Simulation summary

The reaction O-H* + O-SiH(NMe2)2* → (O)2SiH(NMe2)* + HNMe2 (later ligand exchange; following O-H* + SiH(NMe2)3 → O-SiH(NMe2)2* + HNMe2; the grafted Si is bonded to one O of the surface) on Si(100)-(2×1), with one OH and one H on each dimer, and every OH on the same side of the row (1.18 nm² cell) was studied in HSE06-D3(BJ)//r²SCAN+rVV10 with a CCSD(T) cluster correction (remark: not checked against measurements; may be largely strain), where its reaction energy ΔE with the products at infinite separation equals 0.30 eV, its surface reaction energy before desorption of the gaseous product equals -0.03 eV and its desorption energy of the gas-phase product equals 0.33 eV.
P_Ga in luzonite Ga0.75Al0.25As (ordered alloy) was studied in HSE06, where its shortest P–As bond length, q = +2 equals 2.37 Å, its P displacement from the ideal lattice site, charge state +2 equals 0.01 Å, its shortest P–As bond length, q = 0 equals 2.48 Å, its P displacement from the ideal lattice site, charge state 0 equals 0.00 Å, its shortest P–As bond length, q = -1 equals 2.37 Å and its P displacement from the ideal lattice site, charge state -1 equals 1.17 Å.